1. MgBi2 (space group No. 129): r²SCAN+rVV10 volume-normalized absorption cross section of a small nanosphere in water (400–700 nm) 12 μm²/μm³, volume-normalized absorption cross section of a small nanosphere in water (700–1350 nm) 2.0 μm²/μm³
2. YAu2Zn2 (space group I4/mmm): DFT (r2SCAN) volume-normalized absorption cross section of a small nanosphere in water (400–700 nm) 24 μm²/μm³, volume-normalized absorption cross section of a small nanosphere in water (700–1350 nm) 3.9 μm²/μm³
3. Ba2Pd6SbTe (space group No. 12): DFT (r2SCAN) volume-normalized absorption cross section of a small nanosphere in water (400–700 nm) 19 μm²/μm³, volume-normalized absorption cross section of a small nanosphere in water (700–1350 nm) 6.6 μm²/μm³
4. Mg2Ir2Zn3 (space group C2/m): DFT (r2SCAN) volume-normalized absorption cross section of a small nanosphere in water (400–700 nm) 16 μm²/μm³, volume-normalized absorption cross section of a small nanosphere in water (700–1350 nm) 5.4 μm²/μm³
5. HfNb4Mn5 (space group No. 123): DFT (r2SCAN) volume-normalized absorption cross section of a small nanosphere in water (400–700 nm) 7.2 μm²/μm³, volume-normalized absorption cross section of a small nanosphere in water (700–1350 nm) 2.6 μm²/μm³
6. CaCu2In2 (space group No. 12): DFT (r2SCAN) volume-normalized absorption cross section of a small nanosphere in water (400–700 nm) 23 μm²/μm³, volume-normalized absorption cross section of a small nanosphere in water (700–1350 nm) 4.6 μm²/μm³
7. La9Al3O2 (space group P-3m1): DFT (r2SCAN) volume-normalized absorption cross section of a small nanosphere in water (400–700 nm) 22 μm²/μm³, volume-normalized absorption cross section of a small nanosphere in water (700–1350 nm) 5.0 μm²/μm³
8. ScPd2Cu3 (space group C2/c): DFT (r2SCAN) volume-normalized absorption cross section of a small nanosphere in water (400–700 nm) 16 μm²/μm³, volume-normalized absorption cross section of a small nanosphere in water (700–1350 nm) 6.2 μm²/μm³
9. Co3B (space group No. 62): DFT (r2SCAN) volume-normalized absorption cross section of a small nanosphere in water (400–700 nm) 14 μm²/μm³, volume-normalized absorption cross section of a small nanosphere in water (700–1350 nm) 4.0 μm²/μm³
10. Au6In2Si (space group No. 166): DFT (r2SCAN) volume-normalized absorption cross section of a small nanosphere in water (400–700 nm) 16 μm²/μm³, volume-normalized absorption cross section of a small nanosphere in water (700–1350 nm) 2.8 μm²/μm³
11. Sc4CuZn (space group No. 123): DFT (r2SCAN) volume-normalized absorption cross section of a small nanosphere in water (400–700 nm) 23 μm²/μm³, volume-normalized absorption cross section of a small nanosphere in water (700–1350 nm) 7.3 μm²/μm³
12. Zr3Rh2Sn3 (space group No. 189): DFT (r2SCAN) volume-normalized absorption cross section of a small nanosphere in water (400–700 nm) 12 μm²/μm³, volume-normalized absorption cross section of a small nanosphere in water (700–1350 nm) 4.3 μm²/μm³
13. ScVCo (space group No. 74): DFT (r2SCAN) volume-normalized absorption cross section of a small nanosphere in water (400–700 nm) 12 μm²/μm³, volume-normalized absorption cross section of a small nanosphere in water (700–1350 nm) 3.7 μm²/μm³
14. LaAuIn (space group No. 189): DFT (r2SCAN) volume-normalized absorption cross section of a small nanosphere in water (400–700 nm) 17 μm²/μm³, volume-normalized absorption cross section of a small nanosphere in water (700–1350 nm) 4.3 μm²/μm³
15. MgMoNi6 (space group No. 123): DFT (r2SCAN) volume-normalized absorption cross section of a small nanosphere in water (400–700 nm) 9.3 μm²/μm³, volume-normalized absorption cross section of a small nanosphere in water (700–1350 nm) 2.3 μm²/μm³
16. Ni3ZnGa3 (space group No. 166): DFT (r2SCAN) volume-normalized absorption cross section of a small nanosphere in water (400–700 nm) 26 μm²/μm³, volume-normalized absorption cross section of a small nanosphere in water (700–1350 nm) 6.3 μm²/μm³